Simulation summary

Q: What does PBEsol (partly with r2SCAN force constants) + T-matrix and Boltzmann transport give for a selenium-on-oxygen substitution (SeO) in bixbyite indium(III) oxide in Ia-3 (charge +4, Se relaxed off the site, like an interstitial beside a vacancy, no free-carrier scattering) (remark: the same calculation in r2SCAN missed its lab check on dopants that give free carriers; the defect's scattering is probably a little low)?
A: The defect concentration for a 10% reduction in lattice thermal conductivity at 300 K is 7.6e+18 per cm³ and the defect concentration for a 50% reduction in lattice thermal conductivity at 300 K is 1.4e+20 per cm³.